According to hybrid DFT (HSE06), interstitial O near the interface of SiO2 on 4H-SiC(1-100) (0.1 Å into the amorphous SiO2 from interface 2, bonded to 1 C + 2 Si at charge +2, bonded to 2 Si at charge -2) (remark: one site in one model; this method missed its lab check) has an effective correlation energy U (charge +1) of 0.71 eV. At the hybrid DFT (HSE06) level, a Ga vacancy near the SiO₂/GaN(11̄00) interface (d = 6.2 Å from interface 2 into GaN, NN: 4 N) (remark: one site in one model; the defect moves or rebonds away from this site; a broken-symmetry spin state; this method missed its lab check) shows an effective correlation energy U (charge +2) of 0.51 eV and an effective correlation energy U (charge +1) of -0.41 eV. According to TASK, the oxygen vacancy near the interface between amorphous Al₂O₃ and SnO(001) (3-coordinated site (all Al) in amorphous Al₂O₃, 2.6 Å away from interface 2) (remark: one site in one model; a lower structure may be missing; the same calculation in HSE06 missed its lab check) has an effective correlation energy U (charge +1) of -0.51 eV. According to hybrid DFT (HSE06), a Si vacancy near the interface of SiO2 on Si(001) under 1.5% biaxial tension (2.1 Å into the Si from interface 1, at a site bonded to 4 Si) (remark: one site in one model; the defect moves or rebonds away from this site; includes a wider rearrangement of the stack; its rebonding leaves an atom further out short of a bond; this method missed its lab check) has an effective correlation energy U (charge 0) of 0.57 eV. According to DFT (r2SCAN), V_O near the HfSiO₄/Si(001) interface (HfSiO₄/Si(001) interface 1 (upper Si face), 7.1 Å into the a-HfSiO₄, site coordinated by 2 Hf and 1 Si) (remark: one site in one model; a nearby site is lower; a lower state of another sort isn't counted; not converged with the cell's size; a lower structure may be missing; the same calculation in HSE06 missed its lab check) has an effective correlation energy U (charge +1) of -1.64 eV. According to DFT (r2SCAN), As vacancy close to the In₀.₅Ga₀.₅As(110)/Al₂O₃ interface (9.1 Å deep in In₀.₅Ga₀.₅As, measured from interface 2 (lower (110) face of In₀.₅Ga₀.₅As against Al₂O₃), 2 Ga + 2 In neighbours) (remark: one site in one model; the defect moves or rebonds away from this site; the same calculation in HSE06 missed its lab check) has an effective correlation energy U (charge -2) of -0.10 eV. According to HSE06 (relaxed in HSE06), interstitial O₂ in amorphous In-Zn-O (In:Zn = 2:1) (averaged over sites bordering voids) (remark: a learned potential made the glass; not checked against measurements, and a related check on crystals missed) has an effective correlation energy U of 0.32 eV. At the DFT (r2SCAN) level, V_N near the Si₄O₅N₂/Si(001) interface (3-coordinated site (all Si) in amorphous Si₄O₅N₂, 1.7 Å away from interface 1) (remark: one site in one model; the carrier is trapped on other atoms nearby; its rebonding leaves an atom further out short of a bond; not converged with the cell's size; the same calculation in HSE06 missed its lab check) shows an effective correlation energy U (charge 0) of 0.22 eV. According to TASK, interstitial oxygen close to the interface between Al₂SiO₅ and GaN(0001) (1.3 Å into a-Al₂SiO₅ from interface 2, N-face GaN(0001̄)/a-Al₂SiO₅, bonded to 2 Al + 1 Si for q = +2, to 3 Al for q = -2) (remark: one site in one model; the defect moves or rebonds away from this site; the same calculation in HSE06 missed its lab check) has an effective correlation energy U (charge +1) of 0.56 eV. At the HISS level, interstitial hydrogen near the GeO₂/Ge(111) heterointerface (6.2 Å on the Ge side of interface 1, coordinated by 2 Ge at charge +1 and by 1 Ge at charge -1) (remark: one site in one model; the same calculation in HSE06 missed its lab check) shows an effective correlation energy U (charge 0) of -0.34 eV. According to hybrid DFT (HSE06), interstitial F near the interface of amorphous HfO2 on amorphous In3GaZn2O8 (0.6 Å into the amorphous HfO2 from interface 2, bonded to 1 Hf at charge +1, bonded to 2 Hf at charge -1) (remark: one site in one model; includes a wider rearrangement of the stack; involves a charge at which the stack's own anions bond to each other; not converged with the cell's size; this method missed its lab check) has an effective correlation energy U (charge 0) of -0.56 eV. According to TASK, interstitial H near the interface of amorphous Al2O3 on bixbyite In2O3(001) (2.6 Å into the bixbyite In2O3 from interface 2, bonded to 1 O at charge +1, bonded to 1 Al + 1 In at charge -1) (remark: one site in one model; not converged with the cell's size; its depth differs with its charge; the same calculation in HSE06 missed its lab check) has an effective correlation energy U (charge 0) of -4.36 eV. According to hybrid DFT (HSE06), a Ge dangling bond (backed by three Ge) near the interface of SiO2 on Ge(001) (1.0 Å into the Ge from interface 2) (remark: one site in one model; this method failed its lab check on Si and SiC) has an effective correlation energy U (charge 0) of 0.38 eV. At the hybrid DFT (HSE06) level, H interstitial near the o-Hf₀.₅Zr₀.₅O₂(100)/a-Al₂O₃ interface (1.4 Å into the orthorhombic Hf0.5Zr0.5O2 from interface 1, bonded to 1 O + 1 Zr at charge +1, bonded to 2 Hf + 1 Zr at charge -2) (remark: one site in one model; the H stays a proton, with its electrons on the stack's own atoms; this method missed its lab check) shows an effective correlation energy U (charge 0) of -2.64 eV and an effective correlation energy U (charge -1) of 3.18 eV. According to TASK, an Al vacancy near the interface of SiO₂ on polar Al₀.₂₅Ga₀.₇₅N surfaces (0.6 Å into the Al0.25Ga0.75N from interface 1, the metal face, (0001), of Al0.25Ga0.75N against SiO2, at a site bonded to 3 N + 1 O) (remark: one site in one model; includes a wider rearrangement of the stack; a broken-symmetry spin state; the same calculation in HSE06 missed its lab check) has an effective correlation energy U (charge +1) of 0.07 eV and an effective correlation energy U (charge 0) of -0.77 eV. According to hybrid DFT (HSE06), interstitial H near the interface of Si3N4 on Si(111) (0.8 Å into the amorphous Si3N4 from interface 2, bonded to 1 N at charge +1, bonded to 1 Si at charge -1) (remark: one site in one model; the H stays a proton, with its electrons on the stack's own atoms; this method missed its lab check) has an effective correlation energy U (charge 0) of 0.27 eV. According to HISS, an As vacancy near the interface of Al2O3 on In-terminated InAs(001) (5.1 Å into the InAs from interface 1, the upper cation-terminated (001) face of InAs against Al2O3, at a site bonded to 4 In) (remark: one site in one model; the same calculation in HSE06 missed its lab check) has an effective correlation energy U (charge 0) of -0.18 eV and an effective correlation energy U (charge -1) of 0.59 eV. According to DFT (r2SCAN), a vacant O site near the interface of orthorhombic-phase HfO₂(100) on amorphous SiO₂ (0.4 Å into orthorhombic HfO₂ from interface 2, site bonded to 2 Hf) (remark: one site in one model; the same calculation in HSE06 missed its lab check) has an effective correlation energy U (charge +1) of -0.01 eV, an effective correlation energy U (charge 0) of 0.71 eV and an effective correlation energy U (charge -1) of -0.19 eV. According to TASK, a vacant Al site close to the coherent, pseudomorphic Al₀.₂₅Ga₀.₇₅N/GaN(0001) interface (6.1 Å into the Al₀.₂₅Ga₀.₇₅N from interface 2, the N-face (0001̄) of GaN against Al₀.₂₅Ga₀.₇₅N, site bonded to 4 N) (remark: one site in one model; the defect moves or rebonds away from this site; a broken-symmetry spin state; the same calculation in HSE06 missed its lab check) has an effective correlation energy U (charge +2) of -0.91 eV and an effective correlation energy U (charge +1) of 0.30 eV. At the TASK level, a near-interface Ge vacancy in SiO₂/Si₀.₇₅Ge₀.₂₅(110) (Si₀.₇₅Ge₀.₂₅ pseudomorphic to Si) (2.9 angstroms inside the Si₀.₇₅Ge₀.₂₅ from interface 1, at a site with 1 Ge and 3 Si bonds) (remark: one site in one model; not converged with the cell's size; the same calculation in HSE06 missed its lab check) shows an effective correlation energy U (charge -1) of 0.35 eV.